{"compound": "Ga3Al3P4N2", "space_group": "P3m1", "system": "-2.4% biaxial strain in the (11-20) plane", "method": "r2SCAN meta-GGA", "total energy per atom referenced to zero strain [meV/atom]": 14.81, "mean in-plane stress σ_∥ (positive = tensile) [GPa]": -6.003}
{"compound": "BaAg2SiSe2Te2", "space_group": "Fmm2", "system": "+2% uniaxial strain along [001]", "method": "SOGGA", "total energy per atom referenced to zero strain [meV/atom]": 0.747, "uniaxial stress σ (positive in tension) [GPa]": 0.458}
{"compound": "sodium monouranate (Na2UO4)", "space_group": "Pbam", "system": "+1.5% shear strain between [100] and [010]", "method": "r2SCAN meta-GGA", "total energy per atom referenced to zero strain [meV/atom]": 0.291, "shearing stress (τ) [GPa]": 0.449}
{"compound": "tantalum arsenide (TaAs)", "space_group": "I41md", "system": "-2% uniaxial strain along [100]", "method": "r2SCAN meta-GGA", "total energy per atom referenced to zero strain [meV/atom]": 4.464, "uniaxial stress σ (positive in tension) [GPa]": -4.396}
{"compound": "MnMo7", "space_group": "P4/mmm", "system": "-0.8% biaxial strain in the (100) plane", "method": "SevenNet-l3i5 (machine-learned potential)", "total energy per atom referenced to zero strain [meV/atom]": 1.307, "mean in-plane stress σ_∥ (positive = tensile) [GPa]": -1.709}
{"compound": "B2PAs", "space_group": "P3m1", "system": "+1.2% biaxial strain in the (0001) plane", "method": "GGA-PBEsol", "total energy per atom referenced to zero strain [meV/atom]": 4.609, "mean in-plane stress σ_∥ (positive = tensile) [GPa]": 4.860}
{"compound": "Mg3ZnO4", "space_group": "Pmmm", "system": "+2% biaxial strain in the (100) plane", "method": "GGA-PBEsol", "total energy per atom referenced to zero strain [meV/atom]": 7.994, "mean in-plane stress σ_∥ (positive = tensile) [GPa]": 6.899}
{"compound": "Ti4MoCu3", "space_group": "P4/mmm", "system": "-2.4% uniaxial strain along [100]", "method": "EAM (force field)", "total energy per atom referenced to zero strain [meV/atom]": 1.887, "uniaxial stress σ (positive in tension) [GPa]": -1.652}
{"compound": "neptunium monosulfide (NpS)", "space_group": "Fm-3m", "system": "+2.4% biaxial strain in the (001) plane", "method": "GGA-PBEsol", "remark": "doubtful", "total energy per atom referenced to zero strain [meV/atom]": 19.74}
{"compound": "CdInGaGeN4", "space_group": "I-4", "system": "-1% uniaxial strain along [100]", "method": "MACE-MPA-0 (machine-learned potential)", "total energy per atom referenced to zero strain [meV/atom]": 0.453, "uniaxial stress σ (positive in tension) [GPa]": -1.029}
{"compound": "Sc5InN6", "space_group": "P4/mmm", "system": "-1% biaxial strain in the (001) plane", "method": "PET-MAD-S 1.6 (machine-learned potential)", "total energy per atom referenced to zero strain [meV/atom]": 3.162, "mean in-plane stress σ_∥ (positive = tensile) [GPa]": -4.527}
{"compound": "Ba2PbTiO6", "space_group": "Fm-3m", "system": "+2% biaxial strain in the (001) plane", "method": "PET-OMAD-S (machine-learned potential)", "total energy per atom referenced to zero strain [meV/atom]": 9.007, "mean in-plane stress σ_∥ (positive = tensile) [GPa]": 4.977}